- Mg4GeSi [P4/mmm], holes: HSE06 + SOC Seebeck coefficient at 600 K and a carrier concentration of 1e+18 cm⁻³ 278 μV K⁻¹, Seebeck coefficient at 600 K and a carrier concentration of 1e+19 cm⁻³ 425 μV K⁻¹, Seebeck coefficient at 600 K and a carrier concentration of 1e+20 cm⁻³ 242 μV K⁻¹, Seebeck coefficient at 600 K and a carrier concentration of 1e+21 cm⁻³ 86 μV K⁻¹
- ZnTe [P6422]: r2SCAN + SOC (remark: The undoped crystal's own electrons and holes change the coefficient by 10 μV/K or more up to 10¹⁸ per cm³ at 900 K, and the second set's often at heavier doping and lower temperature too. Those values hang on the gap, and on giving electrons and holes the same relaxation time. r2SCAN usually makes a gap too narrow. HSE06 gives these bands a gap of 1.28 eV) intrinsic a-axis conductivity normalised by the relaxation time τ at 600 K 0.00035 ×10¹⁸ per Ω m s, intrinsic a-axis conductivity normalised by the relaxation time τ at 900 K 0.014 ×10¹⁸ per Ω m s, undoped electrical conductivity over relaxation time along the c axis at 600 K 0.0014 ×10¹⁸ per Ω m s, undoped electrical conductivity over relaxation time along the c axis at 900 K 0.051 ×10¹⁸ per Ω m s